r2SCAN+rVV10 gives the reaction SiH2(NEt2)2 → SiH2(NEt2)* + NEt2* (dissociative adsorption) on bare TiN(100) surface (1.16 nm² cell) (remark: crowded by its periodic images; its electronic state is in doubt) a transition-state Bader charge of the reacting Ti atom of 1.93 e, a transition-state Bader charge of the reacting Si atom of 2.96 e and a transition-state Bader charge of the reacting N atom of -1.18 e. r2SCAN+rVV10 gives the etch step *Ti + *OH + HF(g) + NH3(g) → *Ti-F + H2O(g) + NH3(g) (HF turning OH into H2O, with NH3 as the proton's relay, with its F going to Ti) on SrO-terminated tetragonal SrTiO3(001), hydroxylated, bearing 3.3 μ2-OH between Sr pairs and 3.3 lattice OH per nm² (1.21 nm² cell) (remark: the saddle covers only a later part of the step; the surface is metastable, as it has a lower form) a transition-state Bader charge of the reacting Ti atom of 2.29 e, a transition-state Bader charge of the reacting O atom of -1.29 e, a transition-state Bader charge of the reacting F atom of -0.87 e and a transition-state Bader charge of the reacting N atom of -1.17 e. r2SCAN+rVV10 gives the etch step CH3Cl(g) → CH3 (on 1 O) + Cl (on 1 Ti), with the surface's Ti-O parted (CH3Cl breaking its C-Cl bond) on adsorbate-free anatase TiO2(001) (1.28 nm² cell) (remark: the surface is metastable, as it has a lower form) a transition-state Bader charge of the reacting Ti atom of 2.29 e, a transition-state Bader charge of the reacting O atom of -1.08 e, a transition-state Bader charge of the reacting C atom of 0.13 e and a transition-state Bader charge of the reacting Cl atom of -0.50 e.